Computed values

Formula; Space group; Case; Functional; V/N [A^3/atom]
orthorhombic Ag2Se2SnTe; Cmc21, orthorhombic; at a pressure of 1.5 GPa; r2SCAN meta-GGA; 28.8
C8H10Sb2; P21/c; -; HSE06+D3(BJ); 9.8
Zr2PdCu; P4/mmm; +1% uniaxial strain along [110]; r2SCAN meta-GGA; 17.9
tetragonal Sc2Sn; P4/nmm, tetragonal; -; r2SCAN meta-GGA; 23.9